{"compound": "rhodium silicide", "space_group": "Pnma", "system": "I_i diffusion, stable configuration: substitutional I on the Si sublattice plus the ejected Si atom", "method": "RPBE on rescaled r2SCAN geometries", "remark": "not checked against measurements; the lowest interstitial has a host atom off its site, which may take a high barrier to reach; the small cell strains the interstitial, raising its energy; the small cell strains the saddle, raising its energy; a lower path may have been missed", "3D migration energy barrier Em without zero-point correction [eV]": 2.74, "Em for 3D diffusion (incl. r2SCAN ZPE) [eV]": 2.73}
{"compound": "divanadium nitride", "space_group": "P-31m", "system": "B_i diffusion", "method": "DFT-r2SCAN", "remark": "not checked against measurements; the lowest interstitial has a host atom off its site, which may take a high barrier to reach; in the undisturbed crystal it would dissolve less, bind to vacancies more strongly and perhaps move faster", "3D migration energy barrier Em without zero-point correction [eV]": 2.69, "migration energy for three-dimensional diffusion including zero-point energy [eV]": 2.68}